DFT results

Calculations on Sn substituting for Ta in TaS2 (R-3m) (1 in 8) with r²SCAN+rVV10 yield a substitutional energy of 3.15 eV. Calculations on a cadmium dopant on an aluminum site (site 6 of 10) in Al5Ag (P3m1, No. 156) (1 in 40) with DFT-HSE06 yield an electronic density of states near the Fermi level (within about 0.4 eV) of 0.319 states/eV per atom. With AM05, we obtain for a lanthanum dopant on a calcium site in Al4Ca (I4/mmm, No. 139) (1 in 9) (remark: doubtful: it includes the strain energy of another functional's geometry) a substitutional energy of -0.77 eV. Calculations on the (110) surface of MoZr2Mg (P4/mmm, No. 123) (9.6 Å film) with DFT-r2SCAN yield an electronic density of states near the Fermi level (within about 0.2 eV) of 1.078 states/eV per atom. With DFT (LDA), we obtain for the (100) surface of CsCl2 (I4/mmm, No. 139) (9.4 Å film) a CBM depth below vacuum of 3.68 eV. With DFT-HSE06, we obtain for a gallium dopant on a zinc site in ZnCa5O6 (C2/m, No. 12) (1 in 4) a calculated largest energy gap near the Fermi level of 2.973 eV, a calculated highest occupied to lowest unoccupied eigenvalue gap of 1.113 eV, a net spin magnetic moment per cell of 1 μ_B and a largest single-site spin moment (m_max) of 0.338 μ_B. With DFT-r2SCAN, we obtain for Ga2Zn3Ge3N8 (P-4, No. 81) a calculated largest energy gap near the Fermi level of 1.797 eV and a calculated highest occupied to lowest unoccupied eigenvalue gap of 1.797 eV. With DFT-PBEsol, we obtain for a copper dopant on an iron site (next to 6 Fe, 2 Ni and 4 Pt) in Ni3Pt2Fe3 (P4mm, No. 99) (1 in 12) a unit-cell parameter a of 3.626 Å, a unit-cell parameter c of 7.338 Å, an average distance from the impurity site to the 12 nearest atoms of 2.595 Å and a relative change in mean atomic volume of 0.018 %.